Pd2PtFe3 in No. 65 by MACE-MPA-0 (machine-learned potential) => Hill-averaged shear modulus GH 77.46 GPa, VRH-averaged elastic modulus E 203.2 GPa, ν_VRH 0.312, vL (polycrystal) 4.999 km/s, isotropic aggregate VS 2.615 km/s, θD^el 360.8 K
CdZn3Be2Se4Te2 in No. 1 by DFT-r2SCAN (remark: doubtful) => reciprocal of the direction-averaged inverse hole effective mass 0.316 m₀
Zn3Pd2Ti in No. 99 by MACE-MPA-0 (machine-learned potential) => lowest optical phonon frequency at Γ (imaginary shown as negative) 81.65 1/cm
Ba2SbZnN in No. 123 by DFT-HSE06 => atomic volume 28.3 A^3/atom
In2RhZn in No. 123 by DFT (LDA) => enthalpy of formation -0.09 eV atom⁻¹
Ba3Sb2O8 in No. 166, biaxially strained by +2.4% in the (0001) plane, cell otherwise fixed by DFT-HSE06 => mean nearest-neighbour (NN) spacing 2.047 Å, shortest bond length from Sb to its first coordination sphere 1.865 Å, longest Sb bond length in the first coordination shell 1.883 Å
NbLuO4 in No. 216 by WC => atomic volume 30.8 A^3/atom
MgHfBi in P4/nmm by PET-OMat-S (machine-learned potential) => enthalpy of formation -0.20 eV atom⁻¹